Calculations on Mo(N(CH₃)₂)4 coadsorbed with 7.2 C per nm² on Mo(321) (simulation cell of 1.67 nm² in the surface plane) with rev-vdW-DF2 (remark: the surface itself rearranges; an adsorbed state may be short-lived) yield a net Bader charge of the adsorbate of -0.11 e, a work function change upon adsorption, ΔΦ of -1.03 eV and an ω_max of the adsorbate (harmonic) of 3074 cm^-1.
With r2SCAN+rVV10, we obtain for ZnEt2 adsorbed on Ge(100)-(2×1), with one SH and one H on each dimer, and every SH on the same side of the row (adsorbed without dissociation, 0.78/nm²) (remark: at best metastable, as a reacted form is lower in r2SCAN+rVV10) a net Bader charge of the adsorbate of -0.03 e and an adsorption-induced vacuum level shift of 0.04 eV.
Calculations on H2 adsorbed on Si(110), with one H on each top Si atom (coverage 0.80 per nm², intact) with r2SCAN+rVV10 yield a net Bader charge of the adsorbate of 0.00 e and an adsorption-induced vacuum level shift of -0.01 eV.
Calculations on CHCCHCCH on Ir(100) with rev-vdW-DF2 yield a net Bader charge of the adsorbate of -0.72 e, an adsorption-induced work function change at a coverage of one adsorbate per 1.19 nm² of -0.69 eV and an ω_max of the adsorbate (harmonic) of 3012 cm^-1.
With rev-vdW-DF2, we obtain for SiH2Cl2 adsorbed on Si-terminated CoSi2(111) precovered with 2.7 Me-amd per nm² (1.49 nm² cell, Me-amd: N,N'-dimethylacetamidinate) (remark: the layer has a lower arrangement that the search missed) a net Bader charge of the adsorbate of -0.12 e, a work function change upon adsorption, ΔΦ of 0.54 eV and an ω_max of the adsorbate (harmonic) of 2255 cm^-1.
With rev-vdW-DF2, we obtain for Ru(cyclo[CCHCHCHCHCH]) adsorbed on Ru/Si-terminated CsCl-type RuSi(110) precovered with 14.4 Si per nm² (0.97 nm² cell) (remark: the surface itself rearranges) a net Bader charge of the adsorbate of -1.27 e, a work function change upon adsorption, ΔΦ of -0.40 eV and an ω_max of the adsorbate (harmonic) of 3096 cm^-1.
Calculations on Si₂Cl₆ on Ni/Si-terminated NiSi(111) with preadsorbed Cp (1.9 nm⁻²) (simulation cell of 1.54 nm² in the surface plane) with rev-vdW-DF2 yield a net Bader charge of the adsorbate of -0.07 e, a work function change upon adsorption, ΔΦ of 0.17 eV and an ω_max of the adsorbate (harmonic) of 582 cm^-1.
With rev-vdW-DF2, we obtain for WOF₄ adsorbed on the silicon-terminated (112) face of tetragonal WSi₂ already covered with 12.9 oxygen atoms per square nanometer (simulation cell of 1.24 nm² in the surface plane) (remark: the surface itself rearranges; it may split as it lands; may include a further rebuilding of the surface) a net Bader charge of the adsorbate of -0.39 e, a work function change upon adsorption, ΔΦ of -0.18 eV and an ω_max of the adsorbate (harmonic) of 1035 cm^-1.
With rev-vdW-DF2, we obtain for SiHI₂ on TaSi₂(10-12) with Si termination and an Br precoverage of 7.9 per nm² (simulation cell of 1.53 nm² in the surface plane) (remark: the surface itself rearranges; the layer has a lower arrangement that the search missed; may include a further rebuilding of the surface) a net Bader charge of the adsorbate of -0.02 e, a work function change upon adsorption, ΔΦ of -0.03 eV and an ω_max of the adsorbate (harmonic) of 2174 cm^-1.
With r2SCAN+rVV10, we obtain for EtSH adsorbed on α-cristobalite SiO2(101) with 4.9 NH2 per nm² (adsorbed without dissociation, 0.61/nm²) (remark: the surface is metastable, as it has a lower form) a net Bader charge of the adsorbate of 0.01 e and an adsorption-induced vacuum level shift of 0.18 eV.
With rev-vdW-DF2, we obtain for atomic H on H-precovered Rh(211) (11.2 H/nm²) (simulation cell of 1.78 nm² in the surface plane) a net Bader charge of the adsorbate of -0.09 e, a work function change upon adsorption, ΔΦ of -0.01 eV and an ω_max of the adsorbate (harmonic) of 1381 cm^-1.
Calculations on adsorbed atomic F on Al-terminated Al₃Ta(110) precovered with 2.9 × 10¹⁴ I atoms/cm² (simulation cell of 1.4 nm² in the surface plane) with rev-vdW-DF2 yield a net Bader charge of the adsorbate of -0.98 e, a work function change upon adsorption, ΔΦ of 0.05 eV and an ω_max of the adsorbate (harmonic) of 367 cm^-1.
Calculations on CH3 adsorbed on Al-terminated γ-TiAl(110) precovered with 3.7 CH3CH(CH3)O per nm² (simulation cell of 1.37 nm² in the surface plane) with rev-vdW-DF2 (remark: the search may have missed a lower arrangement of the layer) yield a net Bader charge of the adsorbate of -0.76 e, a work function change upon adsorption, ΔΦ of 0.19 eV and an ω_max of the adsorbate (harmonic) of 2997 cm^-1.
With rev-vdW-DF2, we obtain for CH2OH adsorbed on Ru(0001) precovered with 2.5 acac per nm² (1.59 nm² cell, acac: acetylacetonate) a net Bader charge of the adsorbate of -0.24 e, a work function change upon adsorption, ΔΦ of -0.14 eV and an ω_max of the adsorbate (harmonic) of 2934 cm^-1.
Calculations on MoCl₅ adsorbed on GaN(0001) with OH on 3/4 of the top Ga atoms and H₂O on the remaining 1/4 (adsorbed without dissociation, 0.95/nm²) with r2SCAN+rVV10 (remark: the slab has an unscreened polarization field; the surface is metastable, as it has a lower form; at best metastable, as a reacted form is lower in r2SCAN+rVV10; a bond of the surface opens) yield a net Bader charge of the adsorbate of -0.40 e, an adsorption-induced vacuum level shift of 1.67 eV and an absolute net spin population of the adsorbate from Hirshfeld analysis of 1.02 μ_B.
With r2SCAN+rVV10, we obtain for B₂H₆ on clean In₀.₅Ga₀.₅As(110) (adsorbed without dissociation, 0.69/nm²) (remark: the alloy is an ordered stand-in) a net Bader charge of the adsorbate of 0.00 e and an adsorption-induced vacuum level shift of -0.20 eV.
Calculations on Hf/N-terminated HfN(100) with adsorbed Hf(HBr)NBr₂ with rev-vdW-DF2 yield a net Bader charge of the adsorbate of -0.93 e, an adsorption-induced work function change at a coverage of one adsorbate per 1.03 nm² of 0.53 eV and an ω_max of the adsorbate (harmonic) of 1605 cm^-1.
With r2SCAN+rVV10, we obtain for Zr(NMe₂)₄ on bare Pt(111) (adsorbed without dissociation, 0.94/nm²) a net Bader charge of the adsorbate of 0.64 e and an adsorption-induced work function change of -1.87 eV.
With rev-vdW-DF2, we obtain for SiH₂Cl at Ni-terminated Ni₂Si(100) (δ phase, b < a < c axis convention) precovered by 5.7 CO per nm² (simulation cell of 1.05 nm² in the surface plane) (remark: the layer rearranges into a higher form than its reference, and a lower one may exist) a net Bader charge of the adsorbate of 0.11 e, a work function change upon adsorption, ΔΦ of 0.01 eV and an ω_max of the adsorbate (harmonic) of 2167 cm^-1.
Calculations on the Si₂Cl₆/CoSi(100) adsorption system (Co/Si-terminated, precovered with 13.7 Si atoms nm⁻²) (simulation cell of 1.17 nm² in the surface plane) with rev-vdW-DF2 yield a net Bader charge of the adsorbate of -0.08 e, a work function change upon adsorption, ΔΦ of -0.05 eV and an ω_max of the adsorbate (harmonic) of 582 cm^-1.
Calculations on SiH₂Cl₂ on the InP(100) 2×2 reconstruction, P-dimer terminated, one H per dimer (adsorbed without dissociation, 0.72/nm²) with r2SCAN+rVV10 (remark: at best metastable, as a reacted form is lower in r2SCAN+rVV10) yield a net Bader charge of the adsorbate of -0.03 e and an adsorption-induced vacuum level shift of -0.37 eV.
With rev-vdW-DF2, we obtain for AlCl3 adsorbed on Al-terminated Al3Ti(110) precovered with 8.6 Br per nm² (1.4 nm² cell) (remark: the surface itself rearranges; the layer has a lower arrangement that the search missed; may include a further rebuilding of the surface) a net Bader charge of the adsorbate of -0.03 e, a work function change upon adsorption, ΔΦ of 0.72 eV and an ω_max of the adsorbate (harmonic) of 565 cm^-1.
With r2SCAN+rVV10, we obtain for adsorbed CF₂ on fluorinated monoclinic-phase ZrO₂(001) with a bridging F density of 7.5 nm⁻² (adsorbed without dissociation, 0.93/nm²) a net Bader charge of the adsorbate of 0.03 e and an adsorption-induced vacuum level shift of 0.25 eV.
With r2SCAN+rVV10, we obtain for Si₂H₆ on clean Cu(100) (adsorbed without dissociation, 0.99/nm²) (remark: at best metastable, as a reacted form is lower in r2SCAN+rVV10; some Bader basins are ill defined) a net Bader charge of the adsorbate of -0.21 e.
Calculations on Zr(CH2) adsorbed on Al-terminated D023-ZrAl3(110) with rev-vdW-DF2 yield a net Bader charge of the adsorbate of -0.58 e, an adsorption-induced work function change at a coverage of one adsorbate per 1.47 nm² of -0.41 eV and an ω_max of the adsorbate (harmonic) of 2990 cm^-1.
Calculations on N(CH₃)₂* on Al-terminated NiAl(100) with rev-vdW-DF2 yield a net Bader charge of the adsorbate of -0.92 e, an adsorption-induced work function change at a coverage of one adsorbate per 1.0 nm² of -0.61 eV and an ω_max of the adsorbate (harmonic) of 2957 cm^-1.
Calculations on WCl₅ on clean Ta(110) (adsorbed without dissociation, 0.81/nm²) with r2SCAN+rVV10 (remark: at best metastable, as a reacted form is lower in r2SCAN+rVV10) yield a net Bader charge of the adsorbate of -2.66 e, an adsorption-induced work function change of 0.15 eV and an absolute net spin population of the adsorbate from Hirshfeld analysis of 0.00 μ_B.
With r2SCAN+rVV10, we obtain for Zr(NEtMe)4 adsorbed on bare hexagonal La2O3(0001) (adsorbed without dissociation, 0.83/nm²) a net Bader charge of the adsorbate of -0.09 e and an adsorption-induced vacuum level shift of -0.18 eV.
Calculations on AlH(CH₃)₂Cl* on Al/Cu-terminated η2-CuAl(001), Miller indices in the b < c < a setting with rev-vdW-DF2 yield a net Bader charge of the adsorbate of -0.91 e, an adsorption-induced work function change at a coverage of one adsorbate per 1.23 nm² of 0.16 eV and an ω_max of the adsorbate (harmonic) of 3001 cm^-1.
Calculations on TaCl₅ adsorbate on bixbyite Y₂O₃(111) bearing 3.1 bridging F per nm² from fluorination (adsorbed without dissociation, 0.52/nm²) with r2SCAN+rVV10 yield a net Bader charge of the adsorbate of -0.36 e and an adsorption-induced vacuum level shift of 0.91 eV.
With rev-vdW-DF2, we obtain for Al(CH₃) adsorbed on the Al/Cu-terminated (101) surface of θ-CuAl₂ a net Bader charge of the adsorbate of 0.45 e, an adsorption-induced work function change at a coverage of one adsorbate per 1.41 nm² of -0.07 eV and an ω_max of the adsorbate (harmonic) of 3019 cm^-1.
Calculations on Pt(MeCp)Me3 adsorbed on bare Cu2O(111) (adsorbed without dissociation, 0.81/nm²) with r2SCAN+rVV10 (remark: partly dissociated, with a bond stretched by over 18%) yield a net Bader charge of the adsorbate of -0.06 e and an adsorption-induced vacuum level shift of -0.62 eV.